We ran DFT-r2SCAN on SrSiF6 (space group Cmc21) and found that its largest squared coupling factor of the thickness-shear mode is 3.5 %, its maximum e$_{31}$,f is 0.30 C m⁻² and its maximum piezoelectric energy-harvesting FOM (e$_{31}$,f)²/(ε_0ε_r) is 1.4 GPa.